DFT results

DFT-r2SCAN run on MoSi₂ (I4/mmm, tetragonal), (001) cleavage through a layer of substitutional O on Si sites, C11b structure, 2.44 O per nm² or 1 per 4 primitive cells of the plane, charge-neutral cell, cleaved between atomic planes 1.33 Å apart, Si-terminated on both sides (remark: not checked against measurements) finished: change in the relaxed work of separation per O atom (its segregation energy from the crystal to the new surface, negative if it embrittles) = -4.67 eV, relative change in the relaxed work of separation (from the pure crystal's) = -37.0 %, relaxed work of separation (both faces together) = 3.10 J/m²